First-principles data

With r²SCAN, we obtain for the (1 0 0) Ni5Ge surface (Cmmm) (film thickness 7.1 Å) a work function Φ of 4.88 eV.
Calculations on the (11-20) Hf2ZrTiN4 surface (R-3m) (film thickness 4.7 Å) with r²SCAN yield a work function Φ of 3.33 eV.
With MS1, we obtain for the (1 0 0) ZrNiSi surface (Imm2) (film thickness 9.8 Å) a work function Φ of 4.16 eV.
Calculations on the (1 1 0) Ta3Pt4 surface (I4/mmm) (film thickness 4.7 Å) with r2SCAN+SOC yield a work function Φ of 4.67 eV.
Calculations on the (1 1 0) Sc5GaTe4 surface (I4/m) (film thickness 12.9 Å) with HSE yield a work function Φ of 3.20 eV.
Calculations on the (100) surface of HfGaAl (P4/nmm) (3.8 Å film) with HSE yield a work function Φ of 4.08 eV.
With r²SCAN, we obtain for the (1 0 0) La4Pd2Ag5 surface (P2/m) (film thickness 7.4 Å) a work function Φ of 3.71 eV.
With r²SCAN, we obtain for the (0 1 0) La3SnSb2 surface (Immm) (film thickness 9.7 Å) a work function Φ of 4.03 eV.
Calculations on a (11-20) thin film of CoCu2Al (roughly 8 Å in thickness, outermost Al sites occupied by Ti) with GGA-PBEsol yield a work function Φ of 3.80 eV.
Calculations on the (0 0 1) LaSn surface (Cmcm) (film thickness 8.8 Å) with TM yield a work function Φ of 3.04 eV.
Calculations on the (0 0 1) V3B3C surface (Cmcm) (film thickness 7.4 Å) with HSE yield a work function Φ of 4.51 eV.
With r²SCAN, we obtain for a (110) thin film of PdAl (slab thickness of about 10 Å) a work function Φ of 4.63 eV.